DFT results

Crystal  Theory  Remark  Valence offset (film less substrate) [eV]  Conduction offset (film less substrate) [eV]
film of emplectite BiCuS₂(001) on cubic CsAu(100)  r²SCAN+rVV10 with HSE06 band edges  -  -0.762  -0.631
film of orthorhombic GeS(100) on orthorhombic PbZrO₃(011)  r²SCAN+rVV10 with HSE06 band edges  -  1.31  -0.536
film of orthorhombic SiS₂(110) on tetragonal AgLaOS(001), coincidence cell 3  r²SCAN+rVV10 with HSE06 band edges  -  -2.68  -1.20
film of cubic ScN(100) on cubic TiPtSn(100)  r²SCAN+rVV10 with HSE06 band edges  -  0.162  -0.121
Fm-3m ThO2(110) on Fd-3m Ge(110), fit 2  r²SCAN+rVV10 with HSE06 band edges  -  -4.15  1.21
R-3m NaYS2(10-14) on Fd-3m Si(110), fit 4  r²SCAN+rVV10 with HSE06 band edges  -  -2.17  -0.100
film of rhombohedral RbHoO₂(10-14) on orthorhombic RuAs₂(001)  r²SCAN+rVV10 with HSE06 band edges  4f levels left out  -2.06  2.01
film of cubic PbSe(100) on orthorhombic BaCeO₃(010)  r²SCAN+rVV10 with HSE06 band edges  -  2.07  -1.52
film of antifluorite Na₂O(110) on cubic ZnS(110)  r²SCAN+rVV10 with HSE06 band edges  -  -1.32  -1.13
film of zircon-type HfSiO₄(101) on cubic BP(110)  r²SCAN+rVV10 with HSE06 band edges  -  -3.52  1.82
4H SiC(0001)A on P63/mmc MoTe2(0001)  r²SCAN+rVV10 with HSE06 band edges  -  -1.66  0.272
film of rhombohedral KNdTe₂(0001) on cubic Si(100), coincidence cell 3  r²SCAN+rVV10 with HSE06 band edges  4f levels left out  -0.418  0.0551